Simulation summary

[rev-vdW-DF2] CdGeAl2O5 in P3m1: electron effective mass m* = 0.39 m_e